DFT results

We ran r²SCAN on a (001)-oriented tetragonal SnCdCu2Te4 surface [I-42m, no. 121] (remark: on (001), next to Cu) and found that its H2 dissociated-state energy with the fragments next to each other (r2SCAN meta-GGA) is 1.18 eV.